Simulation summary

* methylated amorphous SiO2 with 2.8 Si-CH3/nm² and 1.4 OH/nm² (model of SiOCH), H2 adsorbed on a full inhibitor layer of HCOOH (bound by HCOOH + OH* → CHO2* + H2O; 1.4 per nm²), 1.45 nm² cell: r²SCAN+rVV10 (remark: one patch of a glass that a learned potential made; the slab may have a lower form) minimum H(molecule)–O(surface) distance 2.98 Å, Q_Bader(adsorbate) 0.00 e